monoclinic zirconia, Si$_\text{Zr}$–F$_\text{i}$ pair, charge state -1; DFT (r2SCAN); Q_Zr (Bader, single atom at r = 3.7 Å from the defect centre) 2.65 e; Q_O (Bader, single atom at r = 3.7 Å from the defect centre) -1.37 e; Q_O (Bader, single atom at r = 3.8 Å from the defect centre) -1.29 e; Q_O (Bader, single atom at r = 4.4 Å from the defect centre) -1.29 e
α-cristobalite SiO$_{2}$ (101) with silanol number α$_{OH}$ = 4.9 nm⁻² (single silanols), Zr atom (bonded to 4 I, and to O of the surface) of intact adsorbed ZrI4, coverage = 0.61/nm2; r2SCAN on r2SCAN+rVV10 geometries; Q$_{Bader}$ of Zr (ground state) 2.03 e; Bader charge on Zr in the core-hole state, including the charge of the hole 1.77 e; Bader electrons gained by the adsorbate upon core-hole creation (overestimates the charge transfer) 0.10
Si$_{0.5}$Ge$_{0.5}$(100)-(2×1) with the dangling bond of every dimer atom saturated by one H, Zr atom (bonded to 4 Cl and H) of intact adsorbed ZrCl4, coverage = 0.82/nm2; r2SCAN on r2SCAN+rVV10 geometries (remark: one random arrangement of the alloy); Q$_{Bader}$ of Zr (ground state) 2.31 e
Zr single atom on pristine 1H-phase TaS$_{2}$ monolayer, free-standing, at the relaxed adatom position; rev-vdW-DF2; Bader charge on the Zr atom 1.57 e; atomic moment of zirconium by Hirshfeld analysis 0.00 Bohr magnetons; net magnetic moment (spin) 0 Bohr magnetons; shortest zirconium–sulfur distance 2.35 Å; shortest zirconium–tantalum distance 3.13 Å
ordered Hf$_{0.5}$Zr$_{0.5}$O$_{2}$ in Pc, No. 7, H$_\text{i}$–O$_\text{i}$ pair, polar orthorhombic phase, Hf and Zr in alternate (001) planes, charge +1, on the O site with 2 Zr at 2.04 to 2.16 Å and 1 Hf at 2.13 Å, atom: Zr with 8 O at 2.10 to 2.34 Å, 2.1 Å from the defect; DFT (r2SCAN); QTAIM atomic charge of Zr in the ground state 2.66 e; shift in the QTAIM atomic charge of Zr from its value in the defect-free crystal -0.01 e
zircon (ZrSiO$_{4}$), point defect V$_\text{O}$, charge state +2; DFT (r2SCAN); Q_Zr (Bader, single atom at r = 2.3 Å from the defect centre) 2.72 e; Q_O (Bader, single atom at r = 2.3 Å from the defect centre) -1.50 e; Q_Zr (Bader, single atom at r = 2.4 Å from the defect centre) 2.75 e; Q_O (Bader, single atom at r = 2.5 Å from the defect centre) -1.52 e; Q_Si (Bader, single atom at r = 2.5 Å from the defect centre) 3.16 e; average net Bader charge of 4 oxygen atoms at a distance of 2.7 Å from the defect centre -1.48 e
zirconium carbide (ZrC) in Fm$\bar{3}$m, No. 225; DFT (r2SCAN); Bader charge of Zr (on the site beside 6 C) 1.98 e; Bader charge of C (on the site beside 6 Zr) -1.98 e
molybdenum (Mo) in Im$\bar{3}$m, No. 229, Zr_Mo at the unstable stacking fault along the 1/2[11$\bar{1}$] slip path on (112); DFT (r2SCAN); QTAIM charge of Zr in the site adjacent to the fault plane 1.20 e; shortest interatomic distance from Zr at the site adjacent to the fault plane (closest site) 2.786 Å; Bader charge of Zr far from the fault 1.19 e; distance between Zr and its closest neighboring atom, far from the fault 2.776 Å; relaxation volume far from the fault 4.7 Å³
amorphous InGaZnO$_{4}$ surface with OH at an areal density of 6.9 nm⁻², Zr atom (bonded to 3 N and 5 C, and to O of the surface) of intact adsorbed ZrCp(NMe2)3, coverage = 0.86/nm2; r2SCAN on r2SCAN+rVV10 geometries (remark: one small patch, and a learned potential made the glass; the surface is metastable, as it has a lower form; at best metastable, as a reacted form is lower); Q$_{Bader}$ of Zr (ground state) 2.35 e; Bader charge on Zr in the core-hole state, including the charge of the hole 2.20 e; Bader electrons gained by the adsorbate upon core-hole creation (overestimates the charge transfer) 0.25
Si in Fd-3m, Zr on Si's site at the intrinsic stacking fault on (111), charge 0; r2SCAN (VASP); QTAIM charge of Zr in the site adjacent to the fault plane 1.4 e; d$_{min}$(Zr–Si) at the site closest to the fault plane 2.559 Å; off-center displacement of Zr at the site closest to the fault plane 1.04 Å; Bader charge of Zr far from the fault 1.4 e; minimum Zr–Si distance far from the fault plane 2.545 Å; off-site shift Δr(Zr) at a site remote from the fault 0.89 Å
GaN in P63mc, Zr on Ga's site at the I1 stacking fault on (0001), charge +1; DFT (r2SCAN); QTAIM charge of Zr in the site adjacent to the fault plane 2.31 e; shortest interatomic distance from Zr at the site adjacent to the fault plane (closest site) 2.051 Å; Bader charge of Zr far from the fault 2.32 e; distance between Zr and its closest neighboring atom, far from the fault 2.052 Å
Pt/a-ZrO$_{2}$/Pt junction with (111)-oriented electrodes, Zr atom (bonded to 6 O at 2.00 to 2.27 Å; 3.9 Å into the amorphous ZrO2 from the electrode's outer plane) in a stack; DFT (r2SCAN) (remark: one small model of the interface); topological (Bader) charge of Zr in the ground state 2.67 e; increase in electron population on the core-hole atom from states within about 1 eV of the Fermi energy 0.14
orthorhombic-phase Hf$_{0.5}$Zr$_{0.5}$O$_{2}$ with TiN(111) top and bottom electrodes and 5.6 O atoms added per nm², Zr atom (bonded to 7 O at 2.05 to 2.48 Å; 3.4 Å from the defect's centre; 5.4 Å into the orthorhombic Hf0.5Zr0.5O2 from the electrode's outer plane that the polarization points towards) at La on Hf's site (2.8 Å into the orthorhombic Hf0.5Zr0.5O2 from the electrode's outer plane that the polarization points towards) in a stack; DFT (r2SCAN) (remark: one small model of the interface; the oxide has a head-to-head domain wall); topological (Bader) charge of Zr in the ground state 2.42 e
Zr single atom on pristine 1H-phase MoSe$_{2}$ monolayer, free-standing, at the relaxed adatom position; r2SCAN+rVV10; Bader charge on the Zr atom 1.09 e; atomic moment of zirconium by Hirshfeld analysis 1.98 Bohr magnetons; net magnetic moment (spin) 4 Bohr magnetons; shortest zirconium–selenium distance 2.57 Å; shortest zirconium–molybdenum distance 3.29 Å